a free-standing (111) film of 5 cation layers cut from non-polar orthorhombic (Pbcn) Hf0.5Zr0.5O2, indexed on a 4.9 × 5.7 × 5.2 Å cell, Hf and Zr in alternate planes, at +1.5% biaxial strain, bare
functional: r2SCAN on r2SCAN+rVV10 geometries
remark: not checked against measurements; it may have no barrier to the lower form; only metastable
surface energy γ (mean of both faces, relative to the equally strained crystal): 1.40 J/m²
energy above the unstrained bulk P21/c phase: 551.8 meV per cation
magnitude of the vacuum-level step across the film: 0.12 eV